Computed values

We ran r2SCAN on MoZn3 (space group Cmmm, no. 65) and found that its mean imaginary dielectric constant ε₂ due to interband transitions at wavelengths of 800 to 2500 nm is 36.
When Pd4AgTe (space group P21/m) is calculated with r2SCAN, the mean imaginary dielectric constant ε₂ due to interband transitions at wavelengths of 800 to 2500 nm is 40.
When BaPt2Ge2 (space group C2/m) is calculated with r2SCAN, the mean imaginary dielectric constant ε₂ due to interband transitions at wavelengths of 800 to 2500 nm is 14.
When AlCuV2 (space group I4/mmm, no. 139) is calculated with r2SCAN, the mean imaginary dielectric constant ε₂ due to interband transitions at wavelengths of 800 to 2500 nm is 22.